When the point defect Re_Hf in baddeleyite-type HfO2 (net spin 2 μB at charge -1 and 3 μB at charge -2) is calculated with HSE (remark: one charge is never the lowest (negative U); the spin is unsure), the transition level above valence band (-1/-2) is 5.21 eV and the transition level below conduction band (-1/-2) is 0.51 eV.
When the point defect Pt_Si in 4H-SiC [P6_3mc] (on the hexagonal site of Si, net spin 3 μB at charge -1 and 2 μB at charge -2) is calculated with HISS (remark: this method missed its lab check), the transition level above valence band (-1/-2) is 3.00 eV and the transition level below conduction band (-1/-2) is 0.68 eV.
We ran r²SCAN on the point defect Mg_Si in c-Si (net spin 2 μB at charge 0 and 1 μB at charge -1) (remark: the spin is unsure; this method missed its lab check) and found that its transition level above valence band (0/-1) is 0.33 eV and its transition level below conduction band (0/-1) is 0.45 eV.
We ran HSE on Ta on Al's site in GaAl7N8 [Cm] (an ordered alloy, on the 4b site with 4 N neighbours at a mean 1.89 Å) (remark: spin-orbit coupling matters here, and is left out; less sure for a partly filled d or f shell; the host's gap may be too narrow) and found that its transition level above valence band (+2/+1) is 3.29 eV, its transition level below conduction band (+2/+1) is 1.94 eV, its transition level above valence band (+1/0) is 4.00 eV and its transition level below conduction band (+1/0) is 1.23 eV.